Ir2TaCa (P4/mmm, no. 123); r²SCAN; magnitude of CQ(Ir): 146 MHz; highest ν_NQR(Ir): 73.2 MHz
amorphous LaAlO3, interstitial Au, mean over sites; HSE06 (remark: this method failed its lab check; a learned potential made the glass; the carrier often lies away from the defect); charge-state transition level (2+/3+) referenced to the VBM: 1.30 eV; charge-state transition level (2+/3+) under the CBM: 3.97 eV; charge-state transition level (+/3+) referenced to the VBM: 1.04 eV; charge-state transition level (+/3+) under the CBM: 4.22 eV
Yb2MgRuO6 (R-3); r2SCAN shifted to the HSE06 gap; refractive index at a wavelength of 589 nm: 1.67
BaAuAs (P63/mmc); r2SCAN+SOC (remark: The undoped crystal's own electrons and holes change the coefficient by 10 μV/K or more up to 10²⁰ per cm³ at 300 K, up to 10²⁰ at 600 K and up to 10²⁰ at 900 K, and the second set's often at heavier doping and lower temperature too. Those values, of which some even have their sign reversed, hang on the overlap, and on giving electrons and holes the same relaxation time. r2SCAN can close a real gap); intrinsic Scc(600 K): 2 uV/K; intrinsic Scc(900 K): -53 uV/K
NiCaN (P42/mmc, no. 131); r²SCAN; nickel 3d occupation number per atom: 8.7; occupied Ni 3d band centre relative to EF: -2.16 eV; nitrogen 2p occupation number per atom: 4.6; occupied N 2p band centre relative to EF: -4.08 eV
AlMn2C (P63/mmc, no. 194); r2SCAN+SOC; Mn orbital moment for magnetization along the c axis: 0.015 μ_B; Mn orbital moment for magnetization along the a axis: 0.023 μ_B
amorphous nickel-tantalum-phosphorus (54 at.% Ni, 40 at.% Ta and 6 at.% P); r²SCAN (remark: a learned potential made the glass; the density missed its lab check); mean coordination by solid-angle shells: 12.073; mean bond length by solid-angle shells: 2.673 Å
Bi3LuO6 (R-3, no. 148), substitutional F impurity at the O site, on the 18f position with (x, y, z) = (0.02, 0.17, 0.87); r2SCAN with HSE06 band edges; classical activation energy for non-radiative capture of a hole by the defect with charge 0: 0.23 eV; vertical emission energy for radiative hole capture by the 0 state: 1.16 eV
Au2Rb6ICl3 (C2/m, no. 12); r2SCAN+rVV10; principal EFG component Vzz at the Au site: 2.83 ×10²¹ V/m²; Au-site field-gradient asymmetry parameter: 0.25; magnitude of CQ(Au): 37.4 MHz; highest ν_NQR(Au): 18.9 MHz
IrTi3Zr2 (P63/mmc, no. 194); r²SCAN; principal EFG component Vzz at the Ir site: 26.6 ×10²¹ V/m²; Ir-site field-gradient asymmetry parameter: 0.00; magnitude of CQ(Ir): 525 MHz; highest ν_NQR(Ir): 262 MHz
TaIrPd2 (Amm2), 193Ir Mössbauer spectrum; r²SCAN; Ir quadrupole splitting: 2.46 mm/s; principal EFG component Vzz at the Ir site: 15.9 ×10²¹ V/m²; Ir-site field-gradient asymmetry parameter: 0.18
GaIn3O6 (R-3, no. 148), Ga self-interstitial, growth conditions most conducive to defect formation; r2SCAN with HSE06 band edges (remark: further charges may be stable); formation energy (charge +1, Fermi level at VBM): 0.22 eV